Crystal  Space group  System  Method  Remark  Result  lab value
(0 1 2)-oriented MgCaF4 surface  #14  -  DFT-r2SCAN  -  surface energy per unit area 0.65 J m-2  -
(1 0 3)-oriented Ag2SrLi2 surface  #139  -  DFT-r2SCAN  -  surface energy per unit area 0.59 J m-2  -
Sr2Pd7ZnP3  I-4m2  -  DFT-r2SCAN  -  cell volume per atom 17.5 Å^3/atom  -
ZnIn2Se4  I-4  -  r2SCAN, of the electrons alone, at long wavelengths  -  birefringence 0.009; index of refraction (n) 2.621  -
CrScAsO6  #9  -  r2SCAN+U  -  MFP above which phonons contribute half of κ_L at 300 K from the Boltzmann transport equation with r²SCAN+U 42.0 nm; four-phonon scattering fraction for heat-carrying modes at 300 K from the Boltzmann transport equation with r2SCAN+U 2.9 %  -
AlPtHf  #189  -  DFT-r2SCAN  -  plasma energy ħω_p (r2SCAN) 3.54 eV; line resistivity at 8 nm linewidth and 300 K (square cross-section, r2SCAN) 39.2 micro-ohm cm; phonon-limited resistivity at 77 K from the Ziman formula (r2SCAN) 12.01 micro-ohm cm; τ_Drude (300 K, r2SCAN) 6.2 fs; phonon-limited TCR at 300 K 0.353 % per K; resistivity ratio of the least conductive to the most conductive direction at the r2SCAN level 3.42  -
CuGd3O6  #2  -  r2SCAN+U with independent particles and r2SCAN+U's gap  -  polarization anisotropy of the absorption onset 0.11 eV; IPA optical dielectric constant 6.18; abs. coeff. (589 nm) 18.77 per μm; photovoltaic efficiency limit for an absorber thickness of 30 nm 9.5 %  -
Al6C3N2  #166  -  DFT-r2SCAN  -  bulk modulus B_0 187 GPa  -
MoTiMgSe4  #8  -  DFT-r2SCAN  -  cell volume per atom 20.1 Å^3/atom  -
Mo2MgLa4O12  #2  -  Boltzmann equation in r2SCAN+U  without scattering by spins  r2SCAN+U anisotropy ratio (max/min) of the lattice thermal conductivity at 300 K 1.39; lattice thermal conductivity κ_l along the lowest-conductivity direction, calculated with r²SCAN+U at 300 K 1.91 W/(m K); average lattice thermal conductivity at 300 K from the Boltzmann transport equation with r2SCAN+U 2.36 W/(m K)  -
Sn2MgO3  #62  -  DFT-r2SCAN  -  formation energy -1.84 eV per atom  -
Na8BeAl4Si7O24Cl2  P-4  (121) surface  DFT-r2SCAN  perhaps lowered by a distortion  surface energy per unit area 1.22 J m-2  -
monoclinic Nb6C5  -  -  anisotropic Eliashberg theory in r2SCAN  -  anisotropic Migdal–Eliashberg critical temperature T_c calculated with r²SCAN 3.7 K  Nb6C5 (phase not stated): superconducting temperature 8.3 K (NbC0.83 with ordered carbon vacancies)
InHg2CuSe4  #8  -  r2SCAN+rVV10  -  modulus of elasticity in shear 16 GPa; E 44 GPa  -
InCd2NaTe4  #121  -  DFT-r2SCAN  -  lattice thermal conductivity along the most conductive direction at 300 K (BTE, r2SCAN) 1.47 W/(m K)  -
GaGe2SbO8  #65  temperature: 300  Boltzmann equation in PET-MAD, on a structure that the potential relaxed and DFT didn't  -  proportion of lattice thermal conductivity due to interband phonon tunnelling at 300 K (Boltzmann transport, machine-learned interatomic potential) 1.42 %; 4ph share of the total scattering rate of heat-carrying phonons at 300 K (phonon BTE with an ML potential) 3.6 %; phonon mean free path at which the normalized cumulative κ_L reaches 0.5 (BTE with an MLFF, T = 300 K) 57.3 nm; MLIP lattice thermal conductivity in the a direction at 300 K from the phonon BTE 23.57 W/(m K); lattice thermal conductivity along the b axis at 300 K from the Boltzmann transport equation with a machine-learning potential 28.00 W/(m K); c-axis phonon thermal conductivity κ_ph at T = 300 K (Boltzmann transport equation, MLFF) 35.43 W/(m K)  -
ZnCu2SiTe2Se2  #5  -  Boltzmann equation in r2SCAN  -  Wigner coherence term as a fraction of the total lattice thermal conductivity at 300 K (r2SCAN, Boltzmann transport) 1.43 %; κ_ph anisotropy ratio (max/min, 300 K, r2SCAN-BTE) 1.17; minimum over directions of the lattice thermal conductivity κ_l at 300 K from r2SCAN Boltzmann transport 5.19 W/(m K); average phonon broadening relative to mode frequency at 300 K from the BTE with the r2SCAN functional 1.67 %; direction-averaged lattice contribution to the thermal conductivity at 300 K from Boltzmann transport theory at the r2SCAN level 5.75 W/(m K)  -
spinel In5AgS8  -  -  DFT-r2SCAN  -  formation energy -0.73 eV per atom  -
(1 1 2)-oriented Al3CuGd surface  #107  -  DFT-r2SCAN  -  surface energy per unit area 1.36 J m-2  -
Zr3SrN4  #166  -  DFT-r2SCAN  -  √⟨v_F²⟩ 6.87 10⁵ m/s; a-axis plasma frequency 4.87 eV; ω_p (E ∥ b) 4.87 eV; plasma frequency along the c axis 3.94 eV  -
Ni5VO4(BO3)2  Pmc21  -  r2SCAN+U  the magnetic order is undecided  total magnetic moment per atom 0.00 μ_B/atom  -
NbZrTe4  #12  -  DFT-r2SCAN  -  ρ 6.35 g/cc; formation energy with respect to competing phases 50 meV/atom; cohesive energy 4.29 eV per atom; Fermi-level density of states 0.49 per eV per atom  -
CrSc3O6  #148  -  r2SCAN+U  -  calculated minimum direct energy gap 3.26 eV  -
ScSrIO6  #163  -  an optimally tuned hybrid with spin-orbit coupling  -  calculated bandgap energy 5.86 eV  -
HgCd2Te3  Cmc21  -  r2SCAN+rVV10  -  formation energy -0.39 eV per atom  -
CrTa2B2  #127  -  DFT-r2SCAN  -  modulus of elasticity in shear 224 GPa; E 536 GPa  -
ZnPt3B  #166  -  DFT-r2SCAN  -  formation energy -0.43 eV per atom  -
Sc3AsTe2  C2/m  -  DFT-PBEsol  -  total magnetic moment per atom 0.00 μ_B/atom  -
Y2BeO4  Pnma  -  Boltzmann equation in the hybrid HSE06  -  coherence fraction κ_C/κ_L at 300 K (HSE06, BTE) 13.00 %; κ_lat anisotropy (most conductive over least conductive direction) at T = 300 K in HSE06 1.46; smallest eigenvalue of the HSE06 κ_l tensor at 300 K 3.58 W/(m K); mode-averaged phonon linewidth normalized by frequency at 300 K with the HSE06 hybrid functional 4.2 %; mean phonon thermal conductivity at 300 K from Boltzmann transport with the HSE06 hybrid functional 4.15 W/(m K)  -
Y10Ge3Bi3  P-62m  (10-10) surface  DFT-r2SCAN  -  surface energy per unit area 0.98 J m-2  -
CdSb2O6  P-31m  (0001) surface  r2SCAN+rVV10  -  surface energy per unit area 0.92 J m-2  -
orthorhombic dysprosium indate  -  -  DFT-HSE06  4f levels left out  calculated minimum direct energy gap 4.25 eV; calculated E_g^SOC 4.24 eV  -